underdense amorphous InGaZnO4 of density 5.24 g/cm³, Ga atom (with a share of the trapped electrons; neighbours O at 1.90, 1.91 and 2.06 Å; nearest metal Zn at 2.50 Å; 1.68 Å from the defect) at an O vacancy (charge 0; the missing O was bonded to 2 Ga and 1 Zn; nearest metals Zn at 1.4 Å, Ga at 1.7 Å, Ga at 2.8 Å, Ga at 3.6 Å and In at 3.7 Å) by r2SCAN (remark: a learned potential made the glass) => excess s-electron population in the atomic sphere over that of the same atom in the absence of the defect 0.13